DFT (r2SCAN) predicts that LuYOsAg (space group F-43m, cubic) has a density of states N(E) averaged over approximately EF ± 0.2 eV of 0.507 states/eV per atom and an average vF of 6.215 10⁵ m/s.